Computed values

Y2TaPt4Ga3 [P-4m2, tetragonal] / r2SCAN meta-GGA / worst-axis resistivity scaling figure of merit ρ0 × λ: 50.0 ×10⁻¹⁶ Ω m² / transport spin polarization Pt: -3 %
LiNiBO3 [P-1, triclinic] / r2SCAN+U / ΔE_hull: 54 meV per atom / D_calc: 3.70 g/cm3
Ni2IrCu [Cmmm] / r2SCAN meta-GGA / absorption cross section per unit volume of a small sphere in water from 400 to 700 nm: 13 μm²/μm³ / absorption cross section per unit volume of a small sphere in water from 700 to 1350 nm: 3.0 μm²/μm³
BaRh2Zn5 [Immm, orthorhombic] / r2SCAN meta-GGA / minimum Rh–Zn interatomic distance: 2.42 angstrom / minimum Ba–Rh interatomic distance: 3.49 angstrom